Formula & System & Functional & Remark & Depth of the thermodynamic transition level ε(+2/0) below the CBM, using the most stable site for each charge [eV] \\
\hline
O-vacancy defect in a-InGaZnO$_{4}$ cooled at 270 K ps⁻¹ & mean value over samples & DFT-r2SCAN & a learned potential made the glass; not checked against measurements; the RPA puts such levels lower in energy & -0.30 \\